Simulation summary

With r2SCAN+rVV10, we obtain for the band of the rock of GeH3 bonded to Si (mixed with the motion of the slab's own bonds; 2 modes per cell) at the reacting site after the step GeH4(g) → GeH3* + H* (at the two atoms of one dimer (bare Si and bare Si)) on clean Si0.75Ge0.25(001)-2×1 (2.4 nm² cell) (remark: not checked against measurements; the product may have lower forms) an IR intensity per cell with the field normal to the surface of 1.5 km/mol. With RPBE on r2SCAN geometries, we obtain for Al-site Pt (PtAl) in Mo<sub>3</sub>Al in Pm-3n, no. 223 (rich limits set by the pure elements or spontaneous vacancies, ignoring other compounds) (remark: not checked against measurements) a defect formation energy of dissolved Pt, Mo-rich chemical potentials, bulk Pt reference of -0.31 eV and a defect formation energy of dissolved Pt, Al-rich chemical potentials, bulk Pt reference of 0.61 eV. With r²SCAN, we obtain for Sc-doped polar orthorhombic HfO<sub>2</sub> (Pca2₁) with Sc on 6.25% of cation sites and charge-compensating vacancies on 1.56% of O sites ((111) film at +1% biaxial strain, one quasi-random Hf30Sc2O63 cell, uniform polarization reversal with the polar and spacer layers swapping roles) (remark: not checked against measurements) an energy difference between the reversed and initial states at fixed dopant positions of 8.1 meV per formula unit and a ½ΔP on switching, c-axis component of 45.9 μC/cm². With r2SCAN on r2SCAN+rVV10 geometries, we obtain for a free-standing (100) film of 6 cation layers cut from polar orthorhombic (Pca21) HfO2 (polar axis c, 1×2 cell, bare, doped with 2 Sc for Hf and 1 O vacancy per 51 Å² cell, dopants in the outermost cation layer) (remark: the same calculation in r2SCAN+rVV10 missed its lab check; the doped film is only metastable with the dopants in the middle; includes a rearrangement of a face with the dopants in the middle) an E<sub>seg</sub> relative to the middle of the film (negative means favorable) of -0.633 eV per Sc. Calculations on sphalerite-structure AlN:(Mg,V) with 8.33 at.% Mg and 4.17 at.% V relative to all cations (stress-free, one quasi-random Al42Mg4V2N48 cell) with r2SCAN+rVV10 yield a V/N<sub>cation</sub> of 21.25 Å^3. Calculations on the aqueous oxidation of the Si-H bond of Si(SiH3)(CH3)(OH)-H (a cluster model of silicon with carbon) by peracetic acid (3 further explicit waters, etchant at 1 mol/L, multistep oxidation) with ωB97M-V/C-PCM//B3LYP-D4 (remark: this method missed its lab check) yield a relative free energy ΔG of the adduct IM1 at 25 °C (separated reactants taken as zero) of 97.7 kJ mol⁻¹, a Gibbs free energy of the second intermediate (adduct) relative to the separated reactants at 25 °C of 43.3 kJ mol⁻¹ and a Gibbs energy of the third transition state relative to the separated reactants (H-O forms, Si-H breaks, O-O breaks and H transfer, 25 °C) of 115.0 kJ/mol. Calculations on N on O's site next to Y on Al's site in α-Al2O3 in R-3c (charge 0, spin 1/2, about C1 symmetry, nucleus: O with 3 Al at 1.81 to 1.96 Å and 1 Y at 2.06 Å, 4.22 Å from the atom with the most spin) with PBEsol on HSE06 geometries yield an a<sub>iso</sub>(¹⁷O) of -3.48 MHz, a ¹⁷O anisotropic hfi parameter (A∥ − a)/2 of -4.26 MHz, an e²qQ/h for ¹⁷O of 2.71 MHz and a Voronoi atomic spin population ρ of 0.024 electrons. Calculations on the elementary step CH<sub>3</sub>CH(CH<sub>3</sub>)OH* → CH<sub>3</sub>CH(CH<sub>3</sub>)O* + H* on Cl-covered Ru(0001) with 5.9 preadsorbed Cl atoms per nm² (1.02 nm² cell) with rev-vdW-DF2 (remark: this method missed its lab check on clean surfaces' barriers) yield an energy barrier for the surface reaction from the adsorbed initial state of 0.98 eV and a ΔE<sub>a</sub>,app (covered − clean), with gas-phase reference states of 0.22 eV. Calculations on splitting of chemisorbed CH<sub>3</sub>NCH<sub>2</sub> into adsorbed CH<sub>2</sub>NCH<sub>2</sub> and a hydrogen adatom on Al-terminated Ni<sub>2</sub>Al<sub>3</sub>(10-11) with rev-vdW-DF2 yield a C-H bond length in the transition state (breaking bond) of 1.70 angstrom, an abs(ν<sub>imag</sub>) at the TS, rigid slab of 447 1/cm, a net atomic Bader charges summed over the adsorbate in the transition state of -1.57 e and a zero-point energy contribution to the forward activation barrier of -0.14 eV. With r²SCAN, we obtain for boron monoarsenide (BAs) in F-43m, no. 216 (in biaxial tension in (100), equal strains in the plane, free along its normal) an in-plane normal stress along [010] at maximum stress (tension positive) of 30.1 GPa, an in-plane normal stress component orthogonal to [010] at the stress maximum (positive if tensile) of 30.1 GPa, a min. B-As distance at max. stress (neighbors defined at zero strain) of 2.32 angstrom and a maximum B–As bond length at peak stress (bonds as defined in the unstrained crystal) of 2.32 angstrom. Calculations on La on Zr's site next to La on Zr's site in monoclinic ZrO2 in P21/c (charge -1, spin 1/2, about C1 symmetry, nucleus: Zr with 7 O at 2.07 to 2.20 Å, 2.18 Å from the atom with the most spin) with r2SCAN on HSE06 geometries (remark: this charge is never the stable one) yield a Voronoi atomic spin population ρ of -0.017 electrons. Calculations on Hf-site Ti next to an interstitial H atom (Ti<sub>Hf</sub>–H<sub>i</sub>) in hafnium(IV) oxide (HfO<sub>2</sub>) in Pca2<sub>1</sub>, no. 29 (charge -3, spin 1, about C1 symmetry, nucleus: Ti with 7 O at 2.18 to 2.41 Å, part of the defect and with the most spin) with r2SCAN on HSE06 geometries (remark: the electron may be partly the host's own) yield a Voronoi atomic spin population ρ of 1.609 electrons. With harmonic transition-state theory on r2SCAN+rVV10//rev-vdW-DF2, we obtain for the reaction HI* → H* + I* on Mo(110) precovered with 1.7 PhEt per nm² (1.75 nm² cell, PhEt: ethylbenzene) (remark: the same calculation in rev-vdW-DF2 missed its lab check on clean surfaces' barriers; the search may have missed a lower arrangement of the layer; any barrier to entering the layer is left out; the saddle is mainly another motion than the bond's breaking) a common logarithm of the reaction probability per surface collision from the gas phase at 300 °C, layer blocking not included of 0.0. With HSE06 on r2SCAN geometries, we obtain for an O atom (bonded to 3 In and 1 Ga at 1.93 to 2.27 Å) in amorphous In-Ga oxide (In:Ga = 2:1) (defect-free, quenched sample 8) (remark: such values missed their lab check; a learned potential made the glass) a NQCC C_Q for ¹⁷O of -2.37 MHz. With ωB97X-D3(BJ), we obtain for the gas-phase TiH<sub>3</sub>Br···AlH<sub>3</sub> adduct formed prior to ligand exchange to TiH<sub>4</sub> and AlH<sub>2</sub>Br (singlet) a Mayer bond order (MBO) of the additional H–Al bond linking the reactants of 0.59 and a Hirshfeld partial charge summed over the first reactant's atoms of -0.17 e. Calculations on the gas-phase ligand exchange PtH(CH3)2Cp + BH3 → PtH2(CH3)Cp + BH2CH3 with r2SCAN-D4//ωB97X-D3(BJ) (remark: not checked against measurements; a lower saddle may exist) yield a ΔH‡(298 K) relative to separated reactants on the singlet surface of 45.6 kJ mol⁻¹. With r²SCAN, we obtain for La-site Ge (GeLa) in A-type lanthanum sesquioxide (net spin 0 μB at charge +1 and 1 μB at charge 0) (remark: one charge is never the lowest (negative U); the host also self-traps holes; such barriers missed their lab check, and real ones can be far lower) a classical barrier for hole capture at charge state 0 (configuration-coordinate diagram) of 0.35 eV. Calculations on a C atom (in C7H11NTi; bonded to 3 H and N; one of 2 alike) of the adsorbed product of the step O-H* + O-Ti(C5H5)(NMe2)2* → (O)2Ti(C5H5)(NMe2)* + HNMe2 (earlier: TiCp(NMe2)3 binds at O-H and loses NMe2 as HNMe2) on hydroxylated anatase TiO2(001), with 4.7 terminal OH per nm² (coverage 0.78 per nm²) with r2SCAN+rVV10 (remark: the real surface's full reconstruction is left out; the product may have lower forms) yield a shortest C–H bond length of 1.09 angstrom, a maximum C–H bond length of 1.10 angstrom, a r(C-N) of 1.45 angstrom and a height relative to the topmost heavy atom of the surface before adsorption of 2.4 angstrom. With r2SCAN+rVV10, we obtain for a shorted capacitor of polar (Pca21) Hf0.5Zr0.5O2 (001) between Ti-ended TiN(111) electrodes (8 cation planes thick, ordered alloy, rock-salt TiN strained to fit the film, abrupt single-domain model, polarization counted from cubic fluorite, with Ti in place of all the outermost cations at its top interface) (remark: not checked against measurements; sensitive to spin; electrons in the film probably pin an interface's barrier; such voltages were far off in lab checks, mostly with the wrong sign) a top-minus-bottom electron barrier asymmetry at D = 0, expressed as a voltage of 0.35 V. Calculations on MgZnO<sub>2</sub> in space group Pmc2₁ with 1.56% F substitution on the O sublattice, 6.6×10²⁰ cm⁻³ (ordered alloy, periodic array of neutral dopants, site beside 2 Mg and 2 Zn, at the undoped r2SCAN lattice, site symmetry m) with r²SCAN (remark: the same calculation in HSE06 missed its lab check; another form is close in energy, and other methods may prefer it) yield a [m<sub>opt</sub>(SOC) − m<sub>opt</sub>(no SOC)]/m<sub>opt</sub>(no SOC) for the rigid-band pristine host with the same number of electrons of 0.0 %. Calculations on an O atom (bonded to 3 In and 1 Ga; 3.38 Å from the defect) at interstitial H (charge -1; as a hydroxyl; nearest metals Ga at 2.5 Å, In at 2.7 Å, In at 2.8 Å, In at 3.0 Å and Ga at 3.0 Å) in In-Ga-Zn oxide (amorphous, 2:3:1 metal atomic ratio) with r²SCAN (remark: not checked against measurements; a learned potential made the glass; it may ionize in a larger cell; metals trap two of the electrons, and in HSE06 such forms are almost never as stable as charge +1; without the cell's charged background, about 0.2 eV higher per unit of positive charge; with the core hole its sign may differ) yield an initial-state ΔBE(O 1s) vs. the O mean in the defect-free film of 0.47 eV and an initial-state oxygen 1s core-electron binding energy minus that of the same atom without the defect of 0.00 eV. With CCSD(T)//ωB97X-D3(BJ), we obtain for the gas-phase dissociative ionization e⁻ + GeEt2Cl2 → GeEtCl2 + C2H5⁺ + 2 e⁻ (remark: not checked against measurements) a 0 K thermochemical threshold energy of 11.41 eV. Calculations on hydrolytic cleavage of the germanium–silicon bond of the SiGe model compound Ge(OH)<sub>3</sub>-SiH<sub>3</sub> by H<sub>3</sub>O⁺ in aqueous acid (3 further explicit waters, etchant at 1 mol/L, an alternative to the lowest path found, direct path with no adduct) with LC-ωPBE-D3(BJ)/SMD//B3LYP-D4 (remark: this method missed its lab check; probably too high, as the hydronium must stay beside the bond; ωB97M-V's barriers for Ge and SiGe are far above those from measured etch rates) yield a largest free energy barrier at 25 °C measured from the reactants or any preceding minimum of 237.8 kJ mol⁻¹. Calculations on the antipolar Pbca phase of Hf<sub>0.5</sub>Zr<sub>0.5</sub>O<sub>2</sub> with Ho substituted on 18.8% of the cation sites and 4.69% of the O sites vacant for charge compensation (stress-free, one quasi-random Hf13Zr13Ho6O61 cell) with r2SCAN+rVV10 (remark: not checked against measurements; the polar phase is strongly distorted; a more distorted form of the stress-free polar phase is lower; the antipolar phase is strongly distorted; a more distorted form of the stress-free antipolar phase is lower) yield a total energy difference with respect to the polar Pca2_1 polymorph of -19.6 meV per formula unit. Calculations on C-site B next to Si-site Mg (BC–MgSi) in 4H-carborundum (4H polytype, charge 0, spin 1/2, on the hexagonal site of Si and the quasi-cubic site of C, about C1 symmetry, nucleus: Si with 4 C at 1.86 to 1.89 Å, 1.86 Å from the atom with the most spin, the higher in isotropic coupling's size of 2 such) with r2SCAN on HSE06 geometries (remark: this charge is never the stable one; the isotropic part lacks core polarization) yield a Si-29 contact hyperfine constant of 23.8 MHz and an A<sub>dip</sub>(²⁹Si) (A∥ = A<sub>iso</sub> + 2A_dip) of -0.88 MHz. Calculations on an O atom (in a molecule with no bond to the surface; bonded to H and C; accepting an H bond from N, donating an H bond to N) of intact adsorbed MeOH on amorphous Si<sub>3</sub>N<sub>4</sub> with areal densities of 4.3 × 10¹⁴ NH<sub>2</sub>/cm² and 4.3 × 10¹⁴ NH/cm² (coverage 0.86 per nm²) with r2SCAN ΔSCF on r2SCAN+rVV10 geometries (remark: not checked against measurements; one small patch, and a learned potential made the glass; the surface is metastable, as it has a lower form) yield a ΔBE(O 1s) vs. O bonded to H and C in MeOH(g) of -2.60 eV, an initial-state part of the O 1s shift (relative to O bonded to H and C in gaseous MeOH) of -0.77 eV and a final-state (screening) part of the O 1s shift (relative to O bonded to H and C in gaseous MeOH) of -1.83 eV. Calculations on C on a lattice site next to an interstitial N atom (C<sub>Si</sub>–N<sub>i</sub>) in elemental silicon-I (net spin 1 μB at charge 0 and 0 μB at charge -1) with HISS (remark: this method missed its lab check) yield a trap level E<sub>t</sub> − E<sub>v</sub> (0/1-) of 1.31 eV and a trap depth E<sub>c</sub> − E<sub>t</sub> (0/1-) of 0.12 eV. With LDA, we obtain for polar orthorhombic (Pca21) Hf0.5Zr0.5O2 with Y on 6.25% of the cation sites and Ta on 6.25% of the cation sites ((001) film at -2% biaxial strain, one quasi-random Hf14Zr14Y2Ta2O64 cell, uniform polarization reversal with the polar and spacer layers swapping roles) (remark: the same calculation in r2SCAN+rVV10 missed its lab check; real films switch at far lower fields) a homogeneous-switching coercive field from the path's steepest slope, forward of 12.8 MV/cm and an intrinsic coercive field from max. dE/dP along the path, backward switching of 13.2 MV/cm. With optB86b-vdW on r2SCAN geometries, we obtain for Y migration by the vacancy mechanism in MoN in Pnma (on Mo's site, paired with a vacancy of Mo, axes b < c < a) (remark: the same calculation in r2SCAN missed its lab check; the perfect host can distort, which makes this less sure; a structure wasn't relaxed in its final electronic state) a Q at fixed vacancy concentration of 2.65 eV. With LC-ωPBE-D3(BJ)/SMD//B3LYP-D4, we obtain for Si(CH<sub>3</sub>)(NH<sub>2</sub>)<sub>2</sub>–NHSiH<sub>3</sub> + H2O (aqueous Si–N cleavage assisted by NH<sub>3</sub>, SiCN cluster model) (3 further explicit waters, etchant at 1 mol/L, associative path) (remark: this method missed its lab check; ωB97M-V's Si-N barriers are far below those from measured etch rates) a largest free energy barrier at 25 °C measured from the reactants or any preceding minimum of 77.0 kJ mol⁻¹ and a log10(k<sub>Eyring</sub>/s⁻¹) per bond at 25 °C with 1 mol/L etchant of -0.7. Calculations on tetragonal P42/nmc HfO<sub>2</sub> with Ho substituting 6.25% of the cation sites and charge-compensating vacancies on 1.56% of the O sites (stress-free, one quasi-random Hf30Ho2O63 cell) with HSE06 on r2SCAN+rVV10 geometries (remark: not checked against measurements; 4f levels left out) yield a theoretical band gap (counting any defect levels) of 6.09 eV. With harmonic transition-state theory on optB88-vdW//rev-vdW-DF2, we obtain for Al(C<sub>2</sub>H<sub>5</sub>)<sub>2</sub>* → Al(C<sub>2</sub>H<sub>5</sub>)* + C<sub>2</sub>H<sub>5</sub>* on Al-terminated NiAl(100) (remark: the same calculation in rev-vdW-DF2 missed its lab check on barriers) a lg(k<sub>fwd</sub>/s⁻¹) at 200 °C of 11.6, a lg(k<sub>fwd</sub>/s⁻¹) at 300 °C of 11.8, a lg(k<sub>fwd</sub>/s⁻¹) at 400 °C of 11.9 and a 300 °C reverse rate constant per site at unit coverages, log10(k/s⁻¹) of 3.9.